Calculated properties

[r²SCAN] tetragonal InPd₂Hf (P4/mmm): lattice constant a = 3.367 Å, lattice constant c = 6.390 Å
[r²SCAN] triclinic TiAg₂K₂S₄ (P1): lattice constant a = 7.381 Å, lattice constant b = 8.193 Å, lattice constant c = 8.321 Å, density = 3.424 g/cm³, mean distance to the nearest neighbour = 2.523 Å, mean distance from Ag to its 3 nearest neighbours = 2.556 Å